Computed values

Mn2B (I4/mcm), at 2 GPa | DFT (PBEsol) | density of states within about 0.2 eV of the Fermi energy: 0.810 states/eV per atom
ZrAlFe2Ir2Ga2 (P-4m2) | DFT (PBEsol) | formation energy per atom: -0.5 eV/atom
Au3AsS4 (Pmn21) | DFT (PBEsol) (remark: doubtful: the gap is so narrow that the bands may be inverted) | direction-averaged hole mass mh (harmonic mean): 0.315 mₑ
ordered AlSb0.25As0.75 (Amm2) | r2SCAN+D4 (remark: doubtful) | CBM effective mass: 0.30 mₑ
TiMnInC (P63mc) | SevenNet-0 (machine-learned potential) | GH: 44.51 GPa | Hill-averaged Young's modulus: 114.3 GPa | elastic stiffness c11: 156.7 GPa | elastic stiffness c12: 73.24 GPa | elastic stiffness c13: 51.50 GPa | elastic stiffness c33: 133.6 GPa
CeAu2Ga2 (I4/mmm) | r2SCAN+SOC (remark: doubtful) | density of states within about 0.2 eV of the Fermi energy: 1.341 states/eV per atom | maximum spin magnetic moment on a single atom: 0.887 μB
KLiMnO2 (C2/m), spins alternating (010) planes | HSE06 hybrid DFT | calculated VBM–CBM gap: 2.4 eV
HfPtVS6 (P312) | HSE06+D3(BJ) | maximum spin magnetic moment on a single atom: 1.487 μB
CdZrN2 (P3m1), on the lattice of ZnZrN2 | HSE06 hybrid DFT | calculated direct gap Eg,dir: 3.200 eV | direction-averaged hole mass mh (harmonic mean): 0.464 mₑ | elastic stiffness c11: 454.4 GPa | elastic stiffness c12: 197.2 GPa | elastic stiffness c13: 210.5 GPa | elastic stiffness c33: 461.1 GPa
AuCu2In2 (I4mm) | DFT (PBEsol) | V/N: 17 Å3/atom
Ba3Ag2P4 (C2/m) | rev-vdW-DF2 (remark: doubtful) | density of states within about 0.2 eV of the Fermi energy: 0.326 states/eV per atom
NbPtS2Te2 (P2/m) | vdW-DF-cx | calculated VBM–CBM gap: 0.0 eV
SnSe2 (P63/mmc) | MACE-MPA-0 (machine-learned potential) (remark: doubtful: it includes the strain energy of another functional's geometry) | formation energy per atom: -0.1 eV/atom [experimental value: SnSe2 (P-3m1): formation enthalpy -124.7 kJ/mol (298 K)]
Ir2Pt (P-3m1) | DFT-LDA | elastic stiffness c13: 226.5 GPa | elastic stiffness c33: 642.3 GPa | elastic stiffness c44: 156.7 GPa | Poisson's ratio (Voigt–Reuss–Hill average): 0.296 | polycrystalline longitudinal elastic wave velocity vl: 5.142 km s⁻¹ | polycrystalline transverse sound velocity: 2.766 km s⁻¹
Ba2ScBiNb2O9 (Cmmm) | DFT-LDA | density of states within about 0.4 eV of the Fermi energy: 0.400 states/eV per atom
Ti2WB2 (P4/mbm) | PET-MAD-S 1.6 (machine-learned potential) | lowest zone-centre optic mode frequency (negative when imaginary): 141.2 1/cm
La3Ag3Bi4 (I-43d) | DFT-LDA | calculated direct gap Eg,dir: 0.665 eV
LiHTe (Pmc21) | r2SCAN meta-GGA | formation energy per atom: -0.5 eV/atom
LaNiGaSi (Cmcm) | r2SCAN meta-GGA | θD from elastic constants: 363.3 K
Fe2Sb3 (R-3c), -0.75% biaxial strain in the (0001) plane | PBEsol+DMFT | largest screened d-shell local moment in the paramagnetic phase: 0.416 μB | largest instantaneous d-shell magnetic moment: 1.737 μB | quasiparticle mass enhancement 1/Z: 1.500
CaCuTiH6 (F-43m) | DFT (PBEsol) | V/N: 11 Å3/atom
BaMnZnF6 (P312) | MACE-MPA-0 (machine-learned potential) | V/N: 17 Å3/atom
HfFeAl5 (P4/mmm) | BEEF-vdW | V/N: 16 Å3/atom
CsLuCl2Br2 (R3m), at 1.5 GPa | r2SCAN meta-GGA | volume strain εV: -5.141 %
Sc2CrPt9 (P4/mmm) | PET-OMat-S (machine-learned potential) | lowest zone-centre optic mode frequency (negative when imaginary): 61.87 1/cm
AgCuBrI (P3m1) | PET-OMat-S (machine-learned potential) | K0: 34 GPa
UNi4In (F-43m), +1.5% uniaxial strain along [110] | DFT (PBEsol) | calculated VBM–CBM gap: 0.0 eV
Cd3Dy (I4/mmm) | r2SCAN meta-GGA (remark: doubtful: it includes the strain energy of another functional's geometry) | formation energy per atom: -0.2 eV/atom
C2H8CdI2N4Se2 (P21/c) | HSE06+D3 | calculated direct gap Eg,dir: 4.123 eV
Mn3Sn (Pm-3n) | mTASK (remark: not the ground state) | net magnetization: 3.1 μ_B/atom
HfTa3 (Fm-3m) | sX-LDA | density of states within about 0.2 eV of the Fermi energy: 1.350 states/eV per atom | average Fermi velocity: 5.550 10⁵ m/s
HfLi4Zn (F-43m) | DFT (PBEsol) | lowest zone-centre optic mode frequency (negative when imaginary): 87.66 1/cm